Formula & System & Functional & Remark & Lattice parameter a [Å] \\
\hline
zinc blende AlN with Gd on 41.7% of the cation sites & stress-free, one quasi-random Al28Gd20N48 cell & r²SCAN & not checked against measurements & 4.751 \\